Calculated properties

Task: estimate the rev-vdW-DF2 result for the band of the Si-O stretch of OH bonded to Mg and Si (3 modes per cell) at the reacting site after the step Mg-O-H* + HfCl4 → Mg-O-HfCl3* + HCl (earlier: MgCp2 binds at O-H and loses Cp as CpH, then H2O replaces the grafted group's Cp with OH, releasing CpH) on α-cristobalite SiO2(101) with a single-silanol density of 4.9 nm⁻² (1.6 nm² cell) (remark: not checked against measurements; the product may have lower forms).
Answer: IR intensity per cell with the field normal to the surface 200 km/mol